Relaxed structures from a DFT study of a neutral Sn atom on Ge's site in Cl-covered Ge(110)

They can include metastable forms and reference structures, such as a clean host or a free molecule. Learned potentials proposed many of the starting structures, and made any amorphous part.

A slab (Cl12Ge107H12Sn), relaxed in r2SCAN+rVV10 with the first 24 atoms held:
132
Lattice="12.0007 0 0 0 11.3144 0 0 0 32.5" pbc="T T F"
H 0 0.889 6
H 4 0.889 6
H 8.001 0.889 6
H 2 3.354 6
H 6 3.354 6
H 10.001 3.354 6
H 0 6.546 6
H 4 6.546 6
H 8.001 6.546 6
H 2 9.011 6
H 6 9.011 6
H 10.001 9.011 6
Ge 0 0 7.257
Ge 4 0 7.257
Ge 8.001 0 7.257
Ge 2 4.243 7.257
Ge 6 4.243 7.257
Ge 10.001 4.243 7.257
Ge 0 5.657 7.257
Ge 4 5.657 7.257
Ge 8.001 5.657 7.257
Ge 2 9.9 7.257
Ge 6 9.9 7.257
Ge 10.001 9.9 7.257
Ge 0 1.415 9.24
Ge 4 1.416 9.239
Ge 8 1.415 9.24
Ge 2 2.827 9.235
Ge 6.001 2.827 9.235
Ge 10.001 2.826 9.234
Ge 0 7.072 9.24
Ge 4 7.071 9.24
Ge 8.001 7.072 9.24
Ge 2 8.483 9.233
Ge 6 8.483 9.233
Ge 10.001 8.484 9.234
Ge 0 0 11.237
Ge 4 0.001 11.235
Ge 8 0 11.237
Ge 2 4.242 11.227
Ge 6.001 4.242 11.227
Ge 10.001 4.242 11.225
Ge 0 5.656 11.236
Ge 4 5.656 11.237
Ge 8.001 5.656 11.236
Ge 2.001 9.901 11.222
Ge 6 9.901 11.221
Ge 10.001 9.9 11.224
Ge 0 1.413 13.241
Ge 4 1.413 13.239
Ge 8 1.413 13.241
Ge 2 2.828 13.223
Ge 6.001 2.828 13.223
Ge 10.001 2.827 13.219
Ge 0 7.071 13.237
Ge 4 7.07 13.239
Ge 8 7.071 13.237
Ge 2.001 8.485 13.213
Ge 6 8.485 13.213
Ge 10.001 8.486 13.218
Ge 0.001 -0.001 15.247
Ge 8 -0.001 15.247
Ge 2 4.243 15.217
Ge 6.001 4.243 15.217
Ge 10.001 4.247 15.208
Ge 0.001 5.659 15.244
Ge 4 5.657 15.247
Ge 8 5.659 15.243
Ge 2 9.898 15.204
Ge 6.001 9.898 15.204
Ge 10.001 9.9 15.21
Ge 4 11.312 15.244
Ge 2.001 2.827 17.208
Ge 6 2.827 17.207
Ge 10.001 2.831 17.193
Ge 2 8.48 17.189
Ge 6.001 8.48 17.189
Ge 10.001 8.483 17.198
Ge 4 1.415 17.252
Ge 8.004 1.418 17.256
Ge 11.997 1.418 17.256
Ge 4 7.066 17.261
Ge 8.003 7.066 17.257
Ge 11.999 7.066 17.257
Ge 1.991 9.922 19.149
Ge 6.009 9.922 19.149
Ge 1.999 4.243 19.195
Ge 6.002 4.243 19.194
Ge 10.001 4.231 19.186
Ge 10.001 9.905 19.176
Ge 4 0.003 19.268
Ge 8.006 0.007 19.273
Ge 11.996 0.007 19.273
Ge 4 5.649 19.283
Ge 8.004 5.645 19.271
Ge 11.998 5.645 19.271
Ge 10.001 2.785 21.143
Ge 10.001 8.447 21.116
Ge 1.985 8.478 21.086
Ge 6.015 8.478 21.086
Ge 1.999 2.819 21.164
Ge 6.001 2.819 21.164
Ge 0.01 1.412 21.31
Ge 4 1.436 21.283
Ge 7.991 1.412 21.31
Ge 0.002 7.069 21.283
Ge 4 7.136 21.253
Ge 7.998 7.069 21.283
Ge 2.009 9.884 23.037
Ge 5.992 9.884 23.036
Ge 1.954 4.218 23.132
Ge 6.047 4.218 23.132
Ge 10.001 4.226 23.07
Ge 10.001 9.873 23.051
Ge 8.023 5.561 23.248
Ge 11.978 5.561 23.248
Ge 4 11.227 23.226
Ge 8.002 11.197 23.271
Ge 11.999 11.197 23.271
Sn 4 5.736 23.517
Cl 2.112 8.493 24.684
Cl 5.888 8.493 24.684
Cl 1.853 2.866 24.799
Cl 6.147 2.866 24.799
Cl 10 2.909 24.767
Cl 10.001 8.567 24.752
Cl 4 0.415 25.318
Cl 8.005 6.075 25.342
Cl 11.995 6.075 25.343
Cl 8.033 0.316 25.381
Cl 11.968 0.316 25.381
Cl 4 6.009 25.839

A slab (Cl12Ge107H12Sn), relaxed in r2SCAN+rVV10 with the first 24 atoms held:
132
Lattice="12.0007 0 0 0 11.3144 0 0 0 32.5" pbc="T T F"
H 0 0.889 6
H 4 0.889 6
H 8.001 0.889 6
H 2 3.354 6
H 6 3.354 6
H 10.001 3.354 6
H 0 6.546 6
H 4 6.546 6
H 8.001 6.546 6
H 2 9.011 6
H 6 9.011 6
H 10.001 9.011 6
Ge 0 0 7.257
Ge 4 0 7.257
Ge 8.001 0 7.257
Ge 2 4.243 7.257
Ge 6 4.243 7.257
Ge 10.001 4.243 7.257
Ge 0 5.657 7.257
Ge 4 5.657 7.257
Ge 8.001 5.657 7.257
Ge 2 9.9 7.257
Ge 6 9.9 7.257
Ge 10.001 9.9 7.257
Ge 0 1.415 9.24
Ge 4 1.415 9.239
Ge 8.001 1.415 9.24
Ge 2 2.826 9.234
Ge 6 2.826 9.234
Ge 10.001 2.827 9.235
Ge 0 7.072 9.24
Ge 4 7.073 9.238
Ge 8 7.072 9.24
Ge 2 8.484 9.235
Ge 6 8.484 9.235
Ge 10.001 8.484 9.235
Ge 0 0.001 11.238
Ge 4 0.002 11.237
Ge 8.001 0.001 11.238
Ge 2 4.242 11.225
Ge 6 4.242 11.225
Ge 10.001 4.242 11.226
Ge 0.001 5.656 11.236
Ge 4 5.657 11.233
Ge 8 5.656 11.236
Ge 2 9.902 11.225
Ge 6 9.902 11.225
Ge 10 9.901 11.224
Ge 0 1.414 13.242
Ge 4 1.414 13.241
Ge 8 1.414 13.242
Ge 2 2.83 13.221
Ge 6 2.83 13.221
Ge 10 2.829 13.222
Ge 0.002 7.071 13.237
Ge 4 7.071 13.233
Ge 7.998 7.071 13.237
Ge 2 8.487 13.219
Ge 6 8.487 13.219
Ge 10 8.481 13.214
Ge 2 4.246 15.214
Ge 6 4.245 15.214
Ge 10.001 4.253 15.209
Ge 0.001 5.663 15.246
Ge 4 5.662 15.238
Ge 7.999 5.663 15.246
Ge 2 9.898 15.215
Ge 6.001 9.898 15.215
Ge 10.001 9.894 15.205
Ge 4 11.312 15.246
Ge 8.005 11.309 15.246
Ge 11.996 11.31 15.246
Ge 1.989 2.813 17.192
Ge 6.011 2.813 17.192
Ge 10 2.843 17.197
Ge 1.998 8.483 17.206
Ge 6.001 8.483 17.206
Ge 10 8.49 17.201
Ge 4 1.413 17.253
Ge 8.015 1.416 17.251
Ge 11.986 1.416 17.251
Ge 4 7.067 17.252
Ge 8.003 7.072 17.261
Ge 11.998 7.072 17.261
Ge 1.987 4.225 19.171
Ge 6.013 4.225 19.17
Ge 10 4.249 19.19
Ge 4 5.597 19.222
Ge 1.985 9.931 19.169
Ge 6.015 9.931 19.168
Ge 10 9.913 19.181
Ge 4 0.002 19.271
Ge 8.01 0.022 19.28
Ge 11.991 0.022 19.28
Ge 0.003 5.656 19.278
Ge 7.997 5.656 19.277
Ge 2.001 2.816 21.149
Ge 5.999 2.816 21.149
Ge 1.907 8.546 21.146
Ge 6.093 8.547 21.145
Ge 10 8.46 21.123
Ge 10 2.815 21.151
Ge 4 1.434 21.282
Ge 8.001 1.428 21.325
Ge 11.999 1.428 21.325
Ge 8.015 7.089 21.292
Ge 11.986 7.089 21.293
Sn 4 7.062 21.401
Ge 1.98 4.201 23.13
Ge 6.021 4.201 23.129
Ge 10.001 4.262 23.079
Ge 1.985 9.938 23.103
Ge 6.015 9.938 23.103
Ge 10 9.885 23.06
Ge 4 11.252 23.245
Ge 0.009 5.587 23.262
Ge 7.992 5.587 23.262
Ge 8.024 11.241 23.316
Ge 11.977 11.241 23.316
Ge 4 5.458 23.491
Cl 10.001 8.553 24.744
Cl 1.791 2.844 24.784
Cl 6.209 2.844 24.783
Cl 10 2.96 24.786
Cl 2.087 8.57 24.759
Cl 5.914 8.57 24.759
Cl 4 0.478 25.331
Cl 8.113 0.346 25.43
Cl 11.889 0.347 25.429
Cl 0.023 6.084 25.359
Cl 7.977 6.084 25.359
Cl 4 5.953 25.579

A slab (Cl12Ge107H12Sn), relaxed in r2SCAN+rVV10 with the first 24 atoms held:
132
Lattice="12.0007 0 0 0 11.3144 0 0 0 32.5" pbc="T T F"
H 0 0.889 6
H 4 0.889 6
H 8.001 0.889 6
H 2 3.354 6
H 6 3.354 6
H 10.001 3.354 6
H 0 6.546 6
H 4 6.546 6
H 8.001 6.546 6
H 2 9.011 6
H 6 9.011 6
H 10.001 9.011 6
Ge 0 0 7.257
Ge 4 0 7.257
Ge 8.001 0 7.257
Ge 2 4.243 7.257
Ge 6 4.243 7.257
Ge 10.001 4.243 7.257
Ge 0 5.657 7.257
Ge 4 5.657 7.257
Ge 8.001 5.657 7.257
Ge 2 9.9 7.257
Ge 6 9.9 7.257
Ge 10.001 9.9 7.257
Ge -0.001 1.414 9.24
Ge 4 1.414 9.241
Ge 8.001 1.414 9.24
Ge 2 2.825 9.235
Ge 6.001 2.825 9.235
Ge 10.001 2.827 9.236
Ge 0.001 7.073 9.24
Ge 4 7.074 9.235
Ge 8 7.073 9.24
Ge 2 8.485 9.235
Ge 6 8.485 9.235
Ge 10 8.484 9.235
Ge -0.001 0.001 11.238
Ge 4 0.001 11.24
Ge 8.001 0.001 11.238
Ge 2.001 4.241 11.225
Ge 6 4.241 11.225
Ge 10.001 4.248 11.223
Ge 0.003 5.657 11.235
Ge 4 5.657 11.226
Ge 7.998 5.657 11.235
Ge 1.999 9.9 11.227
Ge 6.001 9.9 11.227
Ge 10 9.899 11.228
Ge 4 1.416 13.243
Ge 8.006 1.421 13.238
Ge 11.995 1.421 13.238
Ge 2 2.831 13.224
Ge 6.001 2.831 13.224
Ge 10 2.839 13.218
Ge 0.002 7.066 13.24
Ge 4 7.068 13.224
Ge 7.998 7.066 13.24
Ge 2 8.485 13.222
Ge 6.001 8.485 13.222
Ge 10 8.475 13.216
Ge 4 0.002 15.248
Ge 11.983 -0.001 15.235
Ge 1.998 4.243 15.221
Ge 6.002 4.243 15.221
Ge 10.001 4.239 15.222
Ge 4 5.66 15.228
Ge 1.987 9.917 15.204
Ge 6.013 9.918 15.204
Ge 10.001 9.882 15.209
Ge 8.018 11.313 15.235
Ge 8.002 5.656 15.251
Ge 11.999 5.657 15.251
Ge 1.981 2.798 17.193
Ge 6.019 2.798 17.193
Ge 10 2.823 17.214
Ge 4 7.141 17.177
Ge 1.983 8.51 17.191
Ge 6.016 8.51 17.191
Ge 10 8.48 17.212
Ge 4 1.41 17.265
Ge 8.013 1.389 17.257
Ge 11.988 1.389 17.258
Ge 0.002 7.066 17.265
Ge 7.998 7.066 17.265
Ge 1.902 4.167 19.193
Ge 6.098 4.166 19.193
Ge 10 4.244 19.199
Ge 2.004 9.9 19.197
Ge 5.996 9.9 19.196
Ge 10 9.897 19.198
Ge 8.018 5.65 19.285
Sn 4 5.665 19.324
Ge 11.982 5.65 19.285
Ge -0.001 11.305 19.294
Ge 4 11.311 19.283
Ge 8.001 11.305 19.294
Ge 1.979 2.781 21.17
Ge 6.021 2.781 21.171
Ge 10 2.803 21.159
Ge 1.986 8.496 21.182
Ge 6.013 8.496 21.182
Ge 10 8.457 21.154
Ge 4 1.426 21.296
Ge 8.015 1.4 21.332
Ge 11.986 1.4 21.332
Ge 0.005 7.081 21.303
Ge 7.994 7.081 21.303
Ge 4 7.164 21.464
Ge 2.001 4.246 23.087
Ge 5.999 4.246 23.088
Ge 10 4.249 23.088
Ge 1.989 9.93 23.113
Ge 6.011 9.93 23.113
Ge 10.001 9.872 23.107
Ge 0.002 5.576 23.264
Ge 4 5.582 23.347
Ge 7.998 5.577 23.264
Ge 4 11.249 23.268
Ge 8.023 11.228 23.311
Ge 11.978 11.228 23.311
Cl 1.964 2.946 24.796
Cl 6.037 2.946 24.797
Cl 10 2.983 24.819
Cl 2.049 8.608 24.805
Cl 5.952 8.607 24.804
Cl 10.001 8.586 24.822
Cl 4.001 0.448 25.361
Cl 8.045 0.424 25.402
Cl 11.956 0.424 25.402
Cl 0.022 6.083 25.356
Cl 7.978 6.083 25.356
Cl 4 6.016 25.454

A slab (Cl12Ge107H12Sn), relaxed in r2SCAN+rVV10 with the first 24 atoms held:
132
Lattice="12.0007 0 0 0 11.3144 0 0 0 32.5" pbc="T T F"
H 0 0.889 6
H 4 0.889 6
H 8.001 0.889 6
H 2 3.354 6
H 6 3.354 6
H 10.001 3.354 6
H 0 6.546 6
H 4 6.546 6
H 8.001 6.546 6
H 2 9.011 6
H 6 9.011 6
H 10.001 9.011 6
Ge 0 0 7.257
Ge 4 0 7.257
Ge 8.001 0 7.257
Ge 2 4.243 7.257
Ge 6 4.243 7.257
Ge 10.001 4.243 7.257
Ge 0 5.657 7.257
Ge 4 5.657 7.257
Ge 8.001 5.657 7.257
Ge 2 9.9 7.257
Ge 6 9.9 7.257
Ge 10.001 9.9 7.257
Ge -0.001 1.414 9.241
Ge 4 1.415 9.242
Ge 8.001 1.414 9.241
Ge 1.999 2.827 9.236
Ge 6.001 2.827 9.236
Ge 10.001 2.828 9.237
Ge 0.002 7.073 9.239
Ge 4 7.075 9.231
Ge 7.998 7.073 9.239
Ge 2 8.486 9.236
Ge 6 8.486 9.236
Ge 10.001 8.479 9.232
Ge 2 4.243 11.227
Ge 6.001 4.243 11.227
Ge 10.001 4.254 11.222
Ge 0.002 5.662 11.238
Ge 4 5.66 11.219
Ge 7.998 5.662 11.238
Ge 1.999 9.899 11.23
Ge 6.001 9.899 11.23
Ge 10.001 9.891 11.223
Ge 4 11.313 11.24
Ge 8.006 11.308 11.234
Ge 11.995 11.308 11.234
Ge 4 1.413 13.242
Ge 8.018 1.417 13.228
Ge 11.983 1.417 13.228
Ge 1.987 2.812 13.212
Ge 6.013 2.812 13.212
Ge 10 2.849 13.216
Ge 4 7.069 13.217
Ge 8.002 7.073 13.245
Ge 11.999 7.073 13.245
Ge 1.998 8.487 13.228
Ge 6.002 8.487 13.228
Ge 10 8.49 13.228
Ge 8.014 0.026 15.244
Ge 11.987 0.026 15.244
Ge 1.984 4.217 15.204
Ge 6.017 4.217 15.204
Ge 10.001 4.25 15.224
Ge 4 5.585 15.158
Ge 1.98 9.931 15.205
Ge 6.02 9.931 15.205
Ge 10.001 9.905 15.224
Ge 4 0.005 15.254
Ge 0.003 5.663 15.255
Ge 7.997 5.663 15.255
Ge 2.002 2.831 17.219
Ge 5.998 2.831 17.22
Ge 10 2.836 17.218
Ge 10 8.487 17.216
Ge 1.901 8.567 17.214
Ge 6.099 8.567 17.214
Ge 4 1.415 17.268
Ge 8.002 1.42 17.274
Ge 11.999 1.42 17.275
Sn 4 7.066 17.29
Ge 8.019 7.075 17.271
Ge 11.982 7.075 17.271
Ge 1.985 4.221 19.228
Ge 6.015 4.221 19.228
Ge 10 4.251 19.203
Ge 1.98 9.933 19.216
Ge 6.02 9.933 19.216
Ge 10 9.908 19.201
Ge 4 0.003 19.286
Ge 8.014 0.021 19.31
Ge 11.986 0.021 19.31
Ge 0.003 5.658 19.292
Ge 7.998 5.658 19.292
Ge 4 5.578 19.423
Ge 1.984 2.792 21.183
Ge 6.016 2.792 21.183
Ge 10 2.829 21.176
Ge 1.997 8.465 21.154
Ge 6.002 8.465 21.154
Ge 10 8.465 21.156
Ge 4 1.428 21.303
Ge 8.019 1.426 21.335
Ge 11.981 1.427 21.335
Ge -0.001 7.083 21.308
Ge 8.001 7.083 21.308
Ge 4 7.087 21.364
Ge 2.003 4.248 23.106
Ge 5.997 4.248 23.106
Ge 10 4.265 23.107
Ge 2 9.904 23.087
Ge 6 9.903 23.087
Ge 10 9.887 23.1
Ge 0.005 5.585 23.277
Ge 4 5.587 23.325
Ge 7.995 5.586 23.277
Ge 4 11.235 23.257
Ge 8.008 11.223 23.284
Ge 11.993 11.223 23.284
Cl 1.977 2.974 24.833
Cl 6.024 2.975 24.833
Cl 10 2.976 24.822
Cl 2.028 8.619 24.806
Cl 5.972 8.619 24.806
Cl 10.001 8.607 24.821
Cl 4 0.444 25.344
Cl 8.007 0.422 25.373
Cl 11.994 0.422 25.373
Cl 0.017 6.095 25.369
Cl 4 6.057 25.425
Cl 7.984 6.096 25.369

A slab (Cl12Ge107H12Sn), relaxed in r2SCAN+rVV10 with the first 24 atoms held:
132
Lattice="12.0007 0 0 0 11.3144 0 0 0 32.5" pbc="T T F"
H 0 0.889 6
H 4 0.889 6
H 8.001 0.889 6
H 2 3.354 6
H 6 3.354 6
H 10.001 3.354 6
H 0 6.546 6
H 4 6.546 6
H 8.001 6.546 6
H 2 9.011 6
H 6 9.011 6
H 10.001 9.011 6
Ge 0 0 7.257
Ge 4 0 7.257
Ge 8.001 0 7.257
Ge 2 4.243 7.257
Ge 6 4.243 7.257
Ge 10.001 4.243 7.257
Ge 0 5.657 7.257
Ge 4 5.657 7.257
Ge 8.001 5.657 7.257
Ge 2 9.9 7.257
Ge 6 9.9 7.257
Ge 10.001 9.9 7.257
Ge 4 1.414 9.243
Ge 8.015 1.418 9.233
Ge 11.986 1.418 9.233
Ge 1.988 2.812 9.228
Ge 6.012 2.812 9.228
Ge 10.001 2.841 9.237
Ge 4 7.074 9.225
Ge 8.002 7.073 9.243
Ge 11.999 7.073 9.243
Ge 1.997 8.487 9.242
Ge 6.004 8.487 9.242
Ge 10.001 8.489 9.241
Ge 4 0.005 11.246
Ge 8.014 0.023 11.237
Ge 11.987 0.023 11.237
Ge 1.985 4.219 11.217
Ge 6.016 4.219 11.217
Ge 10.001 4.251 11.238
Ge 4 5.587 11.152
Ge 0.003 5.664 11.245
Ge 7.997 5.664 11.245
Ge 1.98 9.929 11.219
Ge 6.02 9.929 11.219
Ge 10.001 9.902 11.237
Ge 2.002 2.833 13.237
Ge 5.999 2.833 13.237
Ge 10.001 2.839 13.237
Ge 10.001 8.488 13.237
Ge 1.9 8.57 13.237
Ge 6.1 8.57 13.237
Ge 4 1.415 13.254
Ge 8.003 1.42 13.258
Ge 11.998 1.42 13.258
Sn 4 7.071 13.271
Ge 8.018 7.076 13.256
Ge 11.983 7.076 13.256
Ge 10.001 4.25 15.235
Ge 10.001 9.905 15.235
Ge 4 0.006 15.265
Ge 8.015 0.025 15.284
Ge 11.986 0.025 15.284
Ge 1.984 4.216 15.258
Ge 6.017 4.216 15.258
Ge 0.003 5.663 15.268
Ge 7.997 5.663 15.268
Ge 1.979 9.931 15.252
Ge 6.021 9.931 15.252
Ge 4 5.581 15.388
Ge 1.986 2.809 17.245
Ge 6.014 2.809 17.245
Ge 10 2.847 17.239
Ge 1.998 8.485 17.225
Ge 6.002 8.485 17.225
Ge 10 8.488 17.226
Ge 4 1.411 17.282
Ge 8.019 1.416 17.304
Ge 11.982 1.416 17.304
Ge 4 7.07 17.326
Ge 8.001 7.072 17.282
Ge 11.999 7.072 17.282
Ge 2 4.248 19.216
Ge 6 4.248 19.216
Ge 10 4.258 19.22
Ge 1.999 9.902 19.21
Ge 6.001 9.902 19.21
Ge 10 9.893 19.219
Ge 0.003 5.659 19.301
Ge 4 5.656 19.335
Ge 7.998 5.659 19.301
Ge 4 11.309 19.297
Ge 8.006 11.304 19.309
Ge 11.994 11.303 19.309
Ge 1.999 2.808 21.171
Ge 6.001 2.808 21.171
Ge 10 2.808 21.169
Ge 2.001 8.467 21.171
Ge 5.999 8.467 21.171
Ge 10 8.457 21.175
Ge -0.001 1.425 21.318
Ge 4 1.427 21.309
Ge 8.001 1.425 21.318
Ge 0.003 7.083 21.316
Ge 4 7.086 21.341
Ge 7.997 7.083 21.316
Ge 2.002 4.246 23.106
Ge 5.998 4.246 23.106
Ge 10 4.248 23.1
Ge 2 9.908 23.1
Ge 6 9.908 23.1
Ge 10 9.903 23.103
Ge 0.001 5.577 23.275
Ge 4 5.581 23.297
Ge 7.999 5.577 23.274
Ge 4 11.239 23.271
Ge 8.002 11.237 23.279
Ge 11.999 11.237 23.279
Cl 1.992 2.98 24.836
Cl 6.009 2.98 24.836
Cl 10.001 2.983 24.832
Cl 2.011 8.635 24.826
Cl 5.99 8.635 24.826
Cl 10.001 8.642 24.837
Cl 4 0.44 25.361
Cl 8.004 0.434 25.37
Cl 11.998 0.435 25.37
Cl 0 6.101 25.362
Cl 4 6.088 25.388
Cl 8 6.101 25.362
